Simulation summary

Task: estimate the r2SCAN meta-GGA result for monoclinic SnCdSSe (P2/m, monoclinic) (-2.4% biaxial strain in the (001) plane) (remark: doubtful: differences from other cells or methods may come from unequal k-meshes, smearings or other settings).
Answer: reflectance at 589 nm 48.05 %, refractive index at 589 nm 3.956 and extinction coefficient at 589 nm 2.428

Task: estimate the vdW-DF2 result for antiperovskite Co4N.
Answer: reflectance at 589 nm 56.53 %, refractive index at 589 nm 2.507, extinction coefficient at 589 nm 3.282, refractive index at 193 nm 1.062 and extinction coefficient at 193 nm 1.726

Q: What does DFT (PBEsol) give for hexagonal Cu10AlPt (P-62m, hexagonal)?
A: The reflectance at 589 nm is 68.10 %, the extinction coefficient at 589 nm is 3.840, the refractive index at 193 nm is 1.303 and the extinction coefficient at 193 nm is 1.687.

Q: What does MS0 give for tetragonal Hf2Ir2Co2ZnIn (P-4m2, tetragonal)?
A: The reflectance at 589 nm is 42.35 %, the refractive index at 589 nm is 4.197, the extinction coefficient at 589 nm is 1.454, the refractive index at 193 nm is 1.778 and the extinction coefficient at 193 nm is 2.202.

Task: estimate the r2SCAN meta-GGA result for antiperovskite Sc3InN (Pm-3m) (+1.5% uniaxial strain along [001], other dimensions held).
Answer: reflectance at 589 nm 44.88 %, refractive index at 589 nm 3.451, extinction coefficient at 589 nm 2.287, refractive index at 193 nm 1.158 and extinction coefficient at 193 nm 2.020

Task: estimate the DFT (PBEsol) result for pyrochlore Lu2Ru2O7 (remark: doubtful).
Answer: reflectance at 589 nm 11.31 %, refractive index at 589 nm 2.004, extinction coefficient at 589 nm 0.117, refractive index at 193 nm 2.372 and extinction coefficient at 193 nm 1.240

Task: estimate the BEEF-vdW result for Cu4TeSe5 (I4/m).
Answer: reflectance at 589 nm 64.64 %, refractive index at 589 nm 2.512, extinction coefficient at 589 nm 4.010, refractive index at 193 nm 1.263 and extinction coefficient at 193 nm 1.454

Task: estimate the r2SCAN+D3(BJ) result for tetragonal TeO2Br2 (P4/mmm, tetragonal).
Answer: reflectance at 589 nm 10.52 %, refractive index at 589 nm 1.788, extinction coefficient at 589 nm 0.469, refractive index at 193 nm 1.846 and extinction coefficient at 193 nm 0.657

Q: What does DFT (PBEsol) give for LaCuO3 (R-3c)?
A: The reflectance at 589 nm is 42.58 %, the refractive index at 589 nm is 1.406, the extinction coefficient at 589 nm is 2.001, the refractive index at 193 nm is 2.007 and the extinction coefficient at 193 nm is 0.721.

Task: estimate the HSE06+BSE result for LaSeH (P-6m2).
Answer: reflectance at 589 nm 25.29 % and refractive index at 589 nm 3.023

Task: estimate the rev-vdW-DF2 result for trigonal MgAl2SnO6 (P-3m1, trigonal).
Answer: reflectance at 589 nm 9.302 %, refractive index at 589 nm 1.868, extinction coefficient at 589 nm 0.112, refractive index at 193 nm 2.122 and extinction coefficient at 193 nm 0.334

Q: What does r2SCAN meta-GGA give for tetragonal BaV2SnO6 (P4/mmm, tetragonal)?
A: The reflectance at 589 nm is 18.62 %, the refractive index at 589 nm is 2.445, the extinction coefficient at 589 nm is 0.386, the refractive index at 193 nm is 2.079 and the extinction coefficient at 193 nm is 1.662.

Task: estimate the r2SCAN meta-GGA result for cubic Nb6NiGa (Pm-3, cubic).
Answer: reflectance at 589 nm 66.34 %, refractive index at 589 nm 3.113, extinction coefficient at 589 nm 4.481, refractive index at 193 nm 1.655 and extinction coefficient at 193 nm 2.710

Task: estimate the r2SCAN meta-GGA result for orthorhombic Ta2Zn (Fmmm, orthorhombic) (+2% uniaxial strain along [010]).
Answer: reflectance at 589 nm 51.54 %, refractive index at 589 nm 2.966, extinction coefficient at 589 nm 2.958, refractive index at 193 nm 1.533 and extinction coefficient at 193 nm 2.405

Task: estimate the r2SCAN meta-GGA result for monoclinic Ta3SnO8 (P2, monoclinic).
Answer: reflectance at 589 nm 15.41 %, refractive index at 589 nm 2.274, extinction coefficient at 589 nm 0.187 and refractive index at 193 nm 2.152

Task: estimate the MS-PBEl result for hexagonal CaAuBi (P63mc, hexagonal) (+3% biaxial strain in the (0001) plane).
Answer: reflectance at 589 nm 53.20 %, refractive index at 589 nm 4.554, extinction coefficient at 589 nm 2.842, refractive index at 193 nm 1.006 and extinction coefficient at 193 nm 2.003

Q: What does mTASK give for tetragonal V7Si (I4/mmm, tetragonal)?
A: The reflectance at 589 nm is 46.76 %, the refractive index at 589 nm is 3.033, the extinction coefficient at 589 nm is 2.554, the refractive index at 193 nm is 1.104 and the extinction coefficient at 193 nm is 2.326.

Task: estimate the HSE06+BSE result for LaYbH2O4 (Pm) (-2.4% biaxial strain in the (100) plane).
Answer: reflectance at 589 nm 11.36 % and refractive index at 589 nm 2.017

Q: What does r2SCAN meta-GGA give for tetragonal Ru4Pd4Ni (I4/mmm, tetragonal) (+3% uniaxial strain along [001])?
A: The reflectance at 589 nm is 76.86 %, the refractive index at 589 nm is 2.649, the refractive index at 193 nm is 0.746 and the extinction coefficient at 193 nm is 2.114.

Q: What does r2SCAN+D3(BJ) give for InBiSb2S3Te3 (Pm)?
A: The reflectance at 589 nm is 53.84 %, the refractive index at 589 nm is 5.049, the extinction coefficient at 589 nm is 2.676, the refractive index at 193 nm is 1.180 and the extinction coefficient at 193 nm is 1.499.

Q: What does DFT (PBEsol) give for GeSe2 (Pbcn)?
A: The reflectance at 589 nm is 48.79 %, the refractive index at 589 nm is 4.069, the extinction coefficient at 589 nm is 2.468, the refractive index at 193 nm is 1.132 and the extinction coefficient at 193 nm is 2.197.
In experiments on GeSe2 (phase not stated), the refractive index is 2.65 (at 589 nm, least principal value).

Task: estimate the DFT (PBEsol) result for orthorhombic AgAlS2 (Amm2, orthorhombic) (on the lattice of AgAlSe2) (remark: doubtful: a control may not isolate what it is meant to, or may not be quite as described).
Answer: reflectance at 589 nm 20.62 %, refractive index at 589 nm 2.587, extinction coefficient at 589 nm 0.411, refractive index at 193 nm 2.109 and extinction coefficient at 193 nm 1.679
Experimentally, unstrained AgAlS2 (chalcopyrite, I-42d) has a refractive index of 2.3.

Q: What does r2SCAN meta-GGA give for ε-W2C (+2% biaxial strain in the (11-20) plane) (remark: doubtful: two programs disagree under PBEsol)?
A: The reflectance at 589 nm is 51.90 %, the extinction coefficient at 589 nm is 2.985 and the extinction coefficient at 193 nm is 2.197.

Task: estimate the DFT-LDA result for tetragonal Hf2VIn (P4/mmm, tetragonal) (+1% biaxial strain in the (001) plane, other dimensions held).
Answer: reflectance at 589 nm 53.42 %, refractive index at 589 nm 4.365, extinction coefficient at 589 nm 2.949, refractive index at 193 nm 1.215 and extinction coefficient at 193 nm 2.040

Q: What does DFT (PBEsol) give for orthorhombic IrB2 (Pmmn, orthorhombic) (at 5 GPa)?
A: The reflectance at 589 nm is 53.03 %, the refractive index at 589 nm is 2.212, the extinction coefficient at 589 nm is 2.919, the refractive index at 193 nm is 2.381 and the extinction coefficient at 193 nm is 1.771.

Task: estimate the TM result for trigonal ZrTaNb (P3m1, trigonal).
Answer: reflectance at 589 nm 53.32 %, refractive index at 589 nm 2.205, extinction coefficient at 589 nm 2.937, refractive index at 193 nm 0.879 and extinction coefficient at 193 nm 2.678

Q: What does r2SCAN meta-GGA give for Pd2AgCu2In (P-6m2) (on the lattice of Ni2AgCu2In)?
A: The reflectance at 589 nm is 69.28 %, the refractive index at 589 nm is 1.617, the extinction coefficient at 589 nm is 3.769, the refractive index at 193 nm is 1.490 and the extinction coefficient at 193 nm is 1.492.

Q: What does r2SCAN meta-GGA give for tetragonal PbZn4S5 (I4/mmm, tetragonal)?
A: The reflectance at 589 nm is 36.75 %, the refractive index at 589 nm is 3.983, the extinction coefficient at 589 nm is 0.599, the refractive index at 193 nm is 1.656 and the extinction coefficient at 193 nm is 2.091.

Q: What does rSCAN give for orthorhombic MgVO3 (Cmcm, orthorhombic) (-2% biaxial strain in the (010) plane)?
A: The reflectance at 589 nm is 15.73 %, the refractive index at 589 nm is 2.279, the extinction coefficient at 589 nm is 0.256, the refractive index at 193 nm is 1.932 and the extinction coefficient at 193 nm is 0.932.

Task: estimate the HSE06+BSE result for rhombohedral ZnSc2SnO6 (R3, rhombohedral).
Answer: reflectance at 589 nm 12.81 %

Task: estimate the DFT (PBEsol) result for In4NSb3 (Pmm2).
Answer: reflectance at 589 nm 41.89 %, refractive index at 589 nm 3.973, extinction coefficient at 589 nm 1.618, refractive index at 193 nm 0.879 and extinction coefficient at 193 nm 2.125

Task: estimate the r2SCAN meta-GGA result for monoclinic RePd6Au2 (C2/m, monoclinic) (+1% biaxial strain in the (010) plane, other dimensions held).
Answer: reflectance at 589 nm 68.55 %, refractive index at 589 nm 2.882, extinction coefficient at 589 nm 4.646, refractive index at 193 nm 1.069 and extinction coefficient at 193 nm 1.675